SiTiN2 (space group #129) / PET-MAD-S 1.6 (machine-learned potential) / average volume per atom: 8.8 Å^3/atom